Calculated properties

With harmonic transition-state theory on RPBE//rev-vdW-DF2, we obtain for the reaction Ru(C6H6)(chd)* → Ru(chd)* + C6H6* on Ru(0001) precovered with 7.5 H per nm² (1.59 nm² cell, chd: 1,3-cyclohexadiene) (remark: the path may rise further; only an estimate, as no saddle converged; may be too fast, as any rise to the separated fragments isn't counted; the reactant is unbound in this method, so this means little) a log₁₀ of the forward rate constant kf (s⁻¹) at 200 °C of 1.0, a log₁₀ of the forward rate constant kf (s⁻¹) at 300 °C of 3.0 and a log₁₀ of the forward rate constant kf (s⁻¹) at 400 °C of 4.4.
Calculations on loss of one H atom from adsorbed SiH₂Cl to the surface, forming SiHCl* and H*, on Si-terminated CoSi₂(111) with harmonic transition-state theory on r²SCAN+rVV10//rev-vdW-DF2 (remark: the same calculation in rev-vdW-DF2 missed its lab check on barriers) yield a log₁₀ of the forward rate constant kf (s⁻¹) at 200 °C of 12.4, a log₁₀ of the forward rate constant kf (s⁻¹) at 300 °C of 12.4, a log₁₀ of the forward rate constant kf (s⁻¹) at 400 °C of 12.5 and a base-10 logarithm of the per-site reverse rate constant in s⁻¹ at 300 °C and unit coverages of 7.7.
Calculations on MoOCl₃* → MoOCl₂* + Cl* on the Mo/N-terminated β-Mo₂N(001) surface with harmonic transition-state theory on RPBE//rev-vdW-DF2 (remark: it probably has a faster way to split) yield a log₁₀ of the forward rate constant kf (s⁻¹) at 200 °C of 9.0, a log₁₀ of the forward rate constant kf (s⁻¹) at 300 °C of 9.7, a log₁₀ of the forward rate constant kf (s⁻¹) at 400 °C of 10.2, a base-10 logarithm of the per-site reverse rate constant in s⁻¹ at 300 °C and unit coverages of 10.5 and a log10 of the reaction probability per incident gas molecule at 300 °C of 0.0.
With harmonic transition-state theory on r²SCAN+rVV10//rev-vdW-DF2, we obtain for the loss of one H atom from adsorbed CH₃CHCH₂ to the Co/Si-terminated CoSi(100) surface, leaving CH₂CHCH₂* and H* (remark: the same calculation in rev-vdW-DF2 missed its lab check on barriers; the slab's lower magnetic state isn't used) a log₁₀ of the forward rate constant kf (s⁻¹) at 200 °C of 7.7, a log₁₀ of the forward rate constant kf (s⁻¹) at 300 °C of 8.5, a log₁₀ of the forward rate constant kf (s⁻¹) at 400 °C of 9.0, a base-10 logarithm of the per-site reverse rate constant in s⁻¹ at 300 °C and unit coverages of 8.6 and a log10 of the reaction probability per incident gas molecule at 300 °C of 0.0.
Calculations on the reaction Ni(dmap)2* → Ni(dmap)* + dmap* on Al/Ni-terminated NiAl(110) (dmap: 1-dimethylamino-2-propoxide) with harmonic transition-state theory on r²SCAN+rVV10//rev-vdW-DF2 (remark: the same calculation in rev-vdW-DF2 missed its lab check on barriers; the barrier may be far too high, as the path may not begin at the reactant's lowest pose; DFT didn't follow the whole path) yield a log₁₀ of the forward rate constant kf (s⁻¹) at 200 °C of 0.6, a log₁₀ of the forward rate constant kf (s⁻¹) at 300 °C of 2.6, a log₁₀ of the forward rate constant kf (s⁻¹) at 400 °C of 4.0, a base-10 logarithm of the per-site reverse rate constant in s⁻¹ at 300 °C and unit coverages of -5.9 and a log10 of the reaction probability per incident gas molecule at 300 °C of 0.0.
With harmonic transition-state theory on rev-vdW-DF2, we obtain for the elementary step HCHO* + * → HCO* + H* on Pt(111) (remark: this method missed its lab check on barriers) a log₁₀ of the forward rate constant kf (s⁻¹) at 200 °C of 12.1, a log₁₀ of the forward rate constant kf (s⁻¹) at 300 °C of 12.2, a log₁₀ of the forward rate constant kf (s⁻¹) at 400 °C of 12.3, a base-10 logarithm of the per-site reverse rate constant in s⁻¹ at 300 °C and unit coverages of 3.0 and a log10 of the reaction probability per incident gas molecule at 300 °C of -0.1.
Calculations on the elementary step CH₂C(O)CHCCH* + * → CH₂C(O)CHC* + CH* on Mo(110) with harmonic transition-state theory on optB88-vdW//rev-vdW-DF2 (remark: the same calculation in rev-vdW-DF2 missed its lab check on barriers) yield a log₁₀ of the forward rate constant kf (s⁻¹) at 200 °C of 4.0, a log₁₀ of the forward rate constant kf (s⁻¹) at 300 °C of 5.7, a log₁₀ of the forward rate constant kf (s⁻¹) at 400 °C of 6.9 and a base-10 logarithm of the per-site reverse rate constant in s⁻¹ at 300 °C and unit coverages of 2.4.
Calculations on the elementary step CHCHCHCHCCHC* + * → CCHCHCHCCHC* + H* on Ir(111) with harmonic transition-state theory on RPBE//rev-vdW-DF2 yield a log₁₀ of the forward rate constant kf (s⁻¹) at 200 °C of 7.9, a log₁₀ of the forward rate constant kf (s⁻¹) at 300 °C of 8.9, a log₁₀ of the forward rate constant kf (s⁻¹) at 400 °C of 9.5 and a base-10 logarithm of the per-site reverse rate constant in s⁻¹ at 300 °C and unit coverages of 7.0.
With harmonic transition-state theory on optB88-vdW//rev-vdW-DF2, we obtain for the reaction SiH4* + I* → SiH3* + HI* on Si-terminated ZrSi2(021) (axes c < a < b) (remark: the same calculation in rev-vdW-DF2 missed its lab check on barriers) a base-10 logarithm of the per-site forward rate constant in s⁻¹ at 200 °C and unit coverages of -5.0, a base-10 logarithm of the per-site forward rate constant in s⁻¹ at 300 °C and unit coverages of -2.1, a base-10 logarithm of the per-site forward rate constant in s⁻¹ at 400 °C and unit coverages of 0.0 and a base-10 logarithm of the per-site reverse rate constant in s⁻¹ at 300 °C and unit coverages of 3.9.
With harmonic transition-state theory on r²SCAN+rVV10//rev-vdW-DF2, we obtain for CH₃NCH* dissociation to CH₃NC* and H* on C54-phase TiSi₂(131) with mixed Si/Ti termination (indexed with a < b < c) (remark: the same calculation in rev-vdW-DF2 missed its lab check on barriers) a log₁₀ of the forward rate constant kf (s⁻¹) at 200 °C of 6.4, a log₁₀ of the forward rate constant kf (s⁻¹) at 300 °C of 7.8, a log₁₀ of the forward rate constant kf (s⁻¹) at 400 °C of 8.7 and a base-10 logarithm of the per-site reverse rate constant in s⁻¹ at 300 °C and unit coverages of 10.4.
Calculations on the reaction cyclo[C(CHCH)CHCHCHCH]* + O* → cyclo[C(CHC)CHCHCHCH]* + OH* on Co(0001) with harmonic transition-state theory on r²SCAN+rVV10//rev-vdW-DF2 (remark: the same calculation in rev-vdW-DF2 missed its lab check on barriers; its magnetic state may differ from rev-vdW-DF2's; close to its periodic image, so may depend on the cell's size) yield a base-10 logarithm of the per-site forward rate constant in s⁻¹ at 200 °C and unit coverages of 1.1, a base-10 logarithm of the per-site forward rate constant in s⁻¹ at 300 °C and unit coverages of 3.2, a base-10 logarithm of the per-site forward rate constant in s⁻¹ at 400 °C and unit coverages of 4.7 and a base-10 logarithm of the per-site reverse rate constant in s⁻¹ at 300 °C and unit coverages of 4.7.
With harmonic transition-state theory on optB88-vdW//rev-vdW-DF2, we obtain for adsorbed NH₃ + adsorbed Cl → adsorbed NH₂ + adsorbed HCl on Si-terminated TaSi₂(101̄2) (remark: the same calculation in rev-vdW-DF2 missed its lab check on barriers) a base-10 logarithm of the per-site forward rate constant in s⁻¹ at 200 °C and unit coverages of 1.7, a base-10 logarithm of the per-site forward rate constant in s⁻¹ at 300 °C and unit coverages of 3.8, a base-10 logarithm of the per-site forward rate constant in s⁻¹ at 400 °C and unit coverages of 5.2 and a base-10 logarithm of the per-site reverse rate constant in s⁻¹ at 300 °C and unit coverages of 7.9.
With harmonic transition-state theory on r²SCAN+rVV10//rev-vdW-DF2, we obtain for the reaction NiCp2* + O* → Ni(cyclo[CCHCHCHCH])(Cp)* + OH* on Ni(111) (remark: the same calculation in rev-vdW-DF2 missed its lab check on barriers) a base-10 logarithm of the per-site forward rate constant in s⁻¹ at 200 °C and unit coverages of 2.8, a base-10 logarithm of the per-site forward rate constant in s⁻¹ at 300 °C and unit coverages of 4.5, a base-10 logarithm of the per-site forward rate constant in s⁻¹ at 400 °C and unit coverages of 5.7 and a base-10 logarithm of the per-site reverse rate constant in s⁻¹ at 300 °C and unit coverages of -11.6.
Calculations on cleavage of hydrogen from surface-bound CH₃CH₂CH₂, with CH₃CHCH₂ and H both staying adsorbed, on θ-CuAl₂(001) terminated by aluminum with harmonic transition-state theory on RPBE//rev-vdW-DF2 yield a log₁₀ of the forward rate constant kf (s⁻¹) at 200 °C of 1.4, a log₁₀ of the forward rate constant kf (s⁻¹) at 300 °C of 3.4, a log₁₀ of the forward rate constant kf (s⁻¹) at 400 °C of 4.8 and a base-10 logarithm of the per-site reverse rate constant in s⁻¹ at 300 °C and unit coverages of 6.6.
With harmonic transition-state theory on optB88-vdW//rev-vdW-DF2, we obtain for the reaction Ti(CH3)(NH2)Cl3* + H* → Ti(NH2)Cl3* + CH4* on N/Ti-terminated TiN(100) (remark: the same calculation in rev-vdW-DF2 missed its lab check on barriers) a base-10 logarithm of the per-site forward rate constant in s⁻¹ at 200 °C and unit coverages of -2.0, a base-10 logarithm of the per-site forward rate constant in s⁻¹ at 300 °C and unit coverages of 0.4, a base-10 logarithm of the per-site forward rate constant in s⁻¹ at 400 °C and unit coverages of 2.2 and a base-10 logarithm of the per-site reverse rate constant in s⁻¹ at 300 °C and unit coverages of -12.0.
With harmonic transition-state theory on RPBE//rev-vdW-DF2, we obtain for the reaction Ta(N(CH3)2)* + H* → Ta* + HN(CH3)2* on N-terminated ε-TaN(10-11) (remark: the saddle is only one stage's, and another may be higher; DFT didn't follow the whole path) a base-10 logarithm of the per-site forward rate constant in s⁻¹ at 200 °C and unit coverages of -18.0, a base-10 logarithm of the per-site forward rate constant in s⁻¹ at 300 °C and unit coverages of -12.8, a base-10 logarithm of the per-site forward rate constant in s⁻¹ at 400 °C and unit coverages of -9.1 and a base-10 logarithm of the per-site reverse rate constant in s⁻¹ at 300 °C and unit coverages of 2.4.
With harmonic transition-state theory on RPBE//rev-vdW-DF2, we obtain for splitting of BHOC(CH₃)(CHC(CH₃)(O))* on Rh(111) into co-product adsorbates acetylacetonate (acac*) and BH* (acac: acetylacetonate) a log₁₀ of the forward rate constant kf (s⁻¹) at 200 °C of 0.5, a log₁₀ of the forward rate constant kf (s⁻¹) at 300 °C of 2.8, a log₁₀ of the forward rate constant kf (s⁻¹) at 400 °C of 4.5 and a base-10 logarithm of the per-site reverse rate constant in s⁻¹ at 300 °C and unit coverages of 7.3.
With harmonic transition-state theory on RPBE//rev-vdW-DF2, we obtain for the formation of HI* and Al* from AlI* and H* on the Al-terminated Al₃Ta (110) facet (remark: the surface itself rearranges; probably too high; only an estimate, as no saddle converged) a base-10 logarithm of the per-site forward rate constant in s⁻¹ at 200 °C and unit coverages of 4.1, a base-10 logarithm of the per-site forward rate constant in s⁻¹ at 300 °C and unit coverages of 6.0 and a base-10 logarithm of the per-site forward rate constant in s⁻¹ at 400 °C and unit coverages of 7.3.
Calculations on the reaction C6H6* → cyclo[CCHCHCHCHCH]* + H* on Si-terminated hexagonal MoSi2(10-11) with harmonic transition-state theory on r²SCAN+rVV10//rev-vdW-DF2 (remark: the same calculation in rev-vdW-DF2 missed its lab check on barriers) yield a log₁₀ of the forward rate constant kf (s⁻¹) at 200 °C of 3.9, a log₁₀ of the forward rate constant kf (s⁻¹) at 300 °C of 5.3, a log₁₀ of the forward rate constant kf (s⁻¹) at 400 °C of 6.3, a base-10 logarithm of the per-site reverse rate constant in s⁻¹ at 300 °C and unit coverages of 1.5 and a log10 of the reaction probability per incident gas molecule at 300 °C of -5.6.
With harmonic transition-state theory on r²SCAN+rVV10//rev-vdW-DF2, we obtain for loss of one H atom from adsorbed CH₂NH to the surface, forming CHNH* and H*, on Si-terminated Mo₃Si(110) (remark: the same calculation in rev-vdW-DF2 missed its lab check on barriers) a log₁₀ of the forward rate constant kf (s⁻¹) at 200 °C of 5.1, a log₁₀ of the forward rate constant kf (s⁻¹) at 300 °C of 6.6, a log₁₀ of the forward rate constant kf (s⁻¹) at 400 °C of 7.6, a base-10 logarithm of the per-site reverse rate constant in s⁻¹ at 300 °C and unit coverages of 9.4 and a log10 of the reaction probability per incident gas molecule at 300 °C of 0.0.
With harmonic transition-state theory on optB88-vdW//rev-vdW-DF2, we obtain for the reaction WHF₅* + H* → WF₅* + H₂* on the W(110) surface (remark: the same calculation in rev-vdW-DF2 missed its lab check on barriers; only an estimate, as no saddle converged) a base-10 logarithm of the per-site forward rate constant in s⁻¹ at 200 °C and unit coverages of 8.1, a base-10 logarithm of the per-site forward rate constant in s⁻¹ at 300 °C and unit coverages of 9.2, a base-10 logarithm of the per-site forward rate constant in s⁻¹ at 400 °C and unit coverages of 9.9 and a base-10 logarithm of the per-site reverse rate constant in s⁻¹ at 300 °C and unit coverages of 6.3.
Calculations on the reaction Pt(Cp)* + H* → Pt* + CpH* on Si-terminated PtSi(011) (axes b < a < c) with harmonic transition-state theory on rev-vdW-DF2 (remark: this method missed its lab check on barriers; only an estimate, as no saddle converged) yield a base-10 logarithm of the per-site forward rate constant in s⁻¹ at 200 °C and unit coverages of -1.6, a base-10 logarithm of the per-site forward rate constant in s⁻¹ at 300 °C and unit coverages of 1.2, a base-10 logarithm of the per-site forward rate constant in s⁻¹ at 400 °C and unit coverages of 3.2 and a base-10 logarithm of the per-site reverse rate constant in s⁻¹ at 300 °C and unit coverages of 3.1.
With harmonic transition-state theory on optB88-vdW//rev-vdW-DF2, we obtain for the loss of one H atom from adsorbed COOH to the Al/Co-terminated CoAl(110) surface, leaving CO₂* and H* (remark: the same calculation in rev-vdW-DF2 missed its lab check on barriers) a log₁₀ of the forward rate constant kf (s⁻¹) at 200 °C of 4.2, a log₁₀ of the forward rate constant kf (s⁻¹) at 300 °C of 5.8, a log₁₀ of the forward rate constant kf (s⁻¹) at 400 °C of 7.0 and a base-10 logarithm of the per-site reverse rate constant in s⁻¹ at 300 °C and unit coverages of -0.2.
Calculations on the reaction Al(CH3CH(CH2)CH3)3F* + TiF3* → Al(CH3CH(CH2)CH3)2F* + Ti(CH3CH(CH2)CH3)F3* on Al-terminated γ-TiAl(110) with harmonic transition-state theory on optB88-vdW//rev-vdW-DF2 (remark: the same calculation in rev-vdW-DF2 missed its lab check on barriers) yield a base-10 logarithm of the per-site forward rate constant in s⁻¹ at 200 °C and unit coverages of 8.4, a base-10 logarithm of the per-site forward rate constant in s⁻¹ at 300 °C and unit coverages of 9.1, a base-10 logarithm of the per-site forward rate constant in s⁻¹ at 400 °C and unit coverages of 9.6 and a base-10 logarithm of the per-site reverse rate constant in s⁻¹ at 300 °C and unit coverages of 4.6.